SnPd3Te2Se6 (P1, No. 1); PET-OMAD-S (machine-learned potential); bulk modulus K 56 GPa
CoPtCu5 (R3m, No. 160); SevenNet-l3i5 (machine-learned potential); cell volume per atom 13 Å3/atom
Ru3Ir4 (I4/mmm), on the lattice of Ni3Ir4; DFT (r2SCAN); mean nearest-neighbor separation 2.572 Å; mean bond length between the Ru site and its 12 nearest neighbours 2.613 Å
TiFePd2 (I4/mmm, No. 139); DFT (PBEsol); mean density of states in a window of roughly ±0.2 eV centred on EF 0.694 states/eV per atom; Fermi-surface average of vF 3.603 10⁵ m/s; degree of spin polarisation around EF -45.20 %; G_VRH 89.52 GPa; E_VRH 232.2 GPa; elastic tensor component C11 254.9 GPa
SnTa2Te5Se (Cm, No. 8); optB86b-vdW; mean density of states in a window of roughly ±0.2 eV centred on EF 0.441 states/eV per atom
Mo3Co4Ni5 (P4/mmm, No. 123), -2.25% strain along the [110] axis, no transverse cell relaxation; revTPSS; mean density of states in a window of roughly ±0.4 eV centred on EF 1.260 states/eV per atom
CdSb2 (I4122, No. 98); DFT (r2SCAN); cell length a 8.712 Å; lattice parameter c 5.076 Å; density 6.136 g cm⁻³; mean nearest-neighbor separation 2.865 Å; smallest separation between any cadmium atom and another atom 2.918 Å
AlSCl (R3m, No. 160); r2SCAN+D3(BJ); cell volume per atom 23 Å3/atom
Ba3Zr2O7 (Immm), on the lattice of Ba3Ti2O7; DFT (PBEsol) (remark: doubtful); hole effective mass mh* harmonically averaged over directions 1.448 m_0
AgCN (R3m), +0.5% biaxial strain in the (11-20) plane; rev-vdW-DF2; cell volume per atom 19 Å3/atom
ordered SrZn2Sn0.25Ge0.25Si1.5 (I-42m, No. 121); SevenNet-l3i5 (machine-learned potential); cell volume per atom 20 Å3/atom
SnSe (tin selenide) (P21/m, No. 11); DFT-LDA (remark: doubtful); CBM effective mass 0.12 m_0
BaHSI (P63mc); MS-B86bl; theoretical smallest direct gap 4.626 eV
Au2CdGeS4 (Pmn21, No. 31), ε_biax = -1.6% in the (100) plane; PET-OMat-S (machine-learned potential); strain energy 1.175 meV per atom; direction-averaged in-plane stress σip (positive for tension) -0.468 GPa
MoTe2F (R-3m, No. 166), same cell size and shape as CrTe2F; DFT (PBEsol); mean density of states in a window of roughly ±0.2 eV centred on EF 0.788 states/eV per atom; Fermi-surface average of vF 3.197 10⁵ m/s; degree of spin polarisation around EF -9.32 %; largest on-site spin moment 0.919 μ_B
Zr4Ti3Mn5V4 (I4mm, No. 107); DFT (PBEsol); mean density of states in a window of roughly ±0.4 eV centred on EF 1.271 states/eV per atom; degree of spin polarisation around EF -0.10 %
Mg2GeO4 (magnesium orthogermanate) (I4/mmm, No. 139); MS0; CBM effective mass 0.30 m_0
AgIn5 (I4/mcm, No. 140), at 3 gigapascals; HSE12 (remark: doubtful); mean density of states in a window of roughly ±0.4 eV centred on EF 0.284 states/eV per atom
MgPb3S3Se (R3m), +1.5% biaxial strain in the (0001) plane; DFT (r2SCAN); out-of-plane strain normal to (0001) -1.393 %
VSb3Se8 (R-3m, No. 166); vdW-DF; mean density of states in a window of roughly ±0.4 eV centred on EF 0.390 states/eV per atom; degree of spin polarisation around EF 16.52 %; largest on-site spin moment 1.526 μ_B
Na2Se5 (C2/m, No. 12); hybrid DFT (HSE06); cell volume per atom 25 Å3/atom
PbHgSe2 (Pnma, No. 62); PET-OMAD-S (machine-learned potential) (remark: without LO-TO splitting); highest-frequency Γ mode without LO–TO splitting 193 1/cm
KScSiSe2S2 (P21, No. 4), same cell size and shape as KYSiSe2S2; HSEsol; theoretical band gap 2.9 eV
Fe3Si (Fm-3m), -4.5% uniaxial strain along [111]; DFT-LDA; net spin moment 1.0 Bohr magnetons per atom [measured: unstrained Fe3Si (D0_3 (AlFe3 type), Fm-3m): saturation moment per atom = 1.21 μB (6.5 K)]